First-principles data

| crystal | symmetry | functional | remark | net magnetization [μB/atom] |
|---|---|---|---|---|
| calcium iron oxide Ca₂FeO₄ | Cmce | r²SCAN | the magnetic order is undecided | 0.53 |
| magnesium gallium sulfide MgGa₂S₄ | C2/c | r²SCAN | - | 0.00 |
| radium nickel fluoride RaNi₂F₆ | P3̄1m | r2SCAN+U | the magnetic order is undecided | 0.00 |
| mercury thorium nitride HgTh₂N₂ | I4/mmm | r²SCAN | - | 0.00 |
| YTiSbO₆ | Pna2₁ | HSE06 | - | 0.00 |
| intermetallic Hf₂Hg | I4/mmm | r2SCAN+rVV10 | - | 0.00 |
| intermetallic AcPd₂Bi₂ | P2₁/m | r2SCAN+rVV10 | - | 0.00 |
| MgCoSiO₄ | Pnma | r2SCAN+U | - | 0.00 |
| B2 TiRu | Pm3̄m | r²SCAN | - | 0.00 |
| UHfZr2C4 | R3m | r²SCAN | - | 0.00 |
| hexagonal tungsten bronze-type AlF₃ | - | r²SCAN | - | 0.00 |
| strontium iridium oxide Sr₂IrO₅ | Pnma | r²SCAN | - | 0.00 |
| Ac2HgO2 | I4/mmm | r²SCAN | - | 0.00 |
| Mg3ZnO4 | Cm | r²SCAN | - | 0.00 |
| gadolinium titanium tantalum oxide GdTiTaO₆ | P312 | r2SCAN+U | the magnetic order is undecided | 0.78 |
| Cu₂SnSeS₂ | Cc | HSEsol | - | 0.00 |
| bismuth indium telluride BiInTe₂ | R3̄m | r2SCAN+rVV10 | - | 0.00 |
| Zr₃GeO₈ | I4̄2m | r2SCANh | - | 0.00 |
| intermetallic Zr₆Mn₇ | C2/m | r2SCAN+rVV10 | the magnetic order is undecided | 0.22 |
| Zn2TeS | I-42d | r²SCAN | - | 0.00 |
| bismuth copper palladium sulfide BiCuPdS₃ | P2₁2₁2₁ | r²SCAN | - | 0.00 |
| FeCo3Ge | R-3m | r²SCAN | - | 1.45 |
| Cu3In | Pmmn | r²SCAN | - | 0.00 |
| intermetallic PdAg | Pm3̄m | r²SCAN | - | 0.00 |